Simulation summary

Task: estimate the r2SCAN+rVV10 result for CuInTe2 (P212121).
Answer: ΔH_f -0.27 eV per atom
As measured, CuInTe2 (I-42d) has a formation enthalpy of -107.1 kJ/mol.